Calculated properties

With MACE-MPA-0 (machine-learned potential), we obtain for MgGa2P2 in R-3m (remark: without LO-TO splitting) a highest phonon wavenumber at q = 0 (without LO–TO splitting) of 286 cm⁻¹.

Calculations on AgZnF3 in Pnma with LDA yield a formation enthalpy of -1.97 eV/atom.

Calculations on SiGe2N4 in I-42d (-0.5% biaxial strain in the (001) plane) with PBEsol yield a lowest optical phonon frequency at Γ (imaginary shown as negative) of 167.4 cm⁻¹, a mean electronic dielectric constant ε∞ of 5.340, a zero-frequency electronic refractive index (directional average) of 2.311 and a ne − no of 0.002.

Calculations on ordered W0.5Mo0.5S2 in R3m (+2.4% biaxial strain in the (0001) plane, other dimensions held) with PBE+D3(BJ) yield a mean nearest-neighbour distance of 2.421 Å, a shortest center-to-vertex distance in the S coordination polyhedron of 2.418 Å and a largest S–ligand distance in the first coordination shell of 2.425 Å.

With PBE+D3(BJ), we obtain for ZrLaBr2 in R3m (-0.5% biaxial strain in the (0001) plane) an a-axis length of 3.670 Å, a c-axis lattice parameter of 29.44 Å, a mass per unit volume of 5.657 g/cm³, a mean nearest-neighbour distance of 2.910 Å, a shortest center-to-vertex distance in the Zr coordination polyhedron of 2.781 Å and a largest Zr–ligand distance in the first coordination shell of 2.781 Å.

Calculations on B3N2P in Imm2 with PBE yield a lowest optical phonon frequency at Γ (imaginary shown as negative) of 369.3 cm⁻¹.

Calculations on Li2NiOF2 in P4/nmm with PBE+U yield a volume per atom of 8.8 A^3/atom.

With MACE-MPA-0 (machine-learned potential), we obtain for Na4GeO3 in Cc a Hill shear modulus of 21.06 GPa, an aggregate Young's modulus Y (VRH) of 53.66 GPa, a Poisson's ratio (Voigt–Reuss–Hill average) of 0.274, a longitudinal wave speed cL in a polycrystal of 4.946 km s⁻¹, a shear sound speed (polycrystalline) of 2.760 km s⁻¹ and a θD from elastic constants of 363.4 K.

Calculations on GaAs in P63/mmc (at 1.5 GPa) with rev-vdW-DF2 yield a bulk elastic modulus of 32 GPa. Measurements on GaAs (zincblende, F-43m) at ambient pressure find a bulk modulus of 78.9 GPa (low-temperature limit).

Calculations on Sr3AsSb in Pm-3m with PBEsol yield a mass per unit volume of 3.981 g/cm³, a mean nearest-neighbour distance of 3.122 Å, an a-axis length of 5.766 Å and an avg. NN distance at the Sr site (2 neighbors) of 2.883 Å.

With PBEsol, we obtain for ordered Ga0.8Al0.2As in I-4 (-2.4% biaxial strain in the (001) plane, other dimensions held) a mean nearest-neighbour distance of 2.422 Å, a shortest center-to-vertex distance in the Ga coordination polyhedron of 2.425 Å and a largest Ga–ligand distance in the first coordination shell of 2.426 Å.

Calculations on IrCu3 in I4/mmm with LDA yield an electronic DOS in a window of about ±0.2 eV centered on the Fermi energy of 0.803 states/eV per atom and an average Fermi velocity of 2.363 10⁵ m/s.

Calculations on GaInCu2O4 in P-3m1 (+1.2% biaxial strain in the (0001) plane) with PBE yield a volume per atom of 13.0 A^3/atom.

Calculations on NiVAs2 in Pmn21 (-1.6% uniaxial strain along [100]) with PBEsol yield an electronic DOS in a window of about ±0.2 eV centered on the Fermi energy of 0.728 states/eV per atom, a spin polarisation near the Fermi level of -18.51 %, a largest atomic spin magnetic moment of 0.583 Bohr magnetons, a strain energy of 1.164 meV atom⁻¹ and a longitudinal stress in uniaxial tension (+) or compression (−) of -1.509 GPa.

Calculations on GeSi11 in Cm with HSE06@PBE yield a theoretical lowest direct band-gap energy E_dir of 1.652 eV.

With PBE, we obtain for KCO2 in Pbam (+1.5% shear strain between [010] and [001]) (remark: doubtful) a hole effective mass (harmonic mean over directions) of 2.989 m_e.